At the r2SCAN meta-GGA level, a freestanding (0001) thin film (t = 2.9 nm) of rhenium (space group #194) (13 atomic layers) (remark: not checked against measurements) shows an energy ΔE above the bulk crystalline phase (T = 0 K) of 0.174 eV atom⁻¹ and an energy relative to bulk, normalised to the nominal surface area (T = 0 K) of 2.76 J/m^2.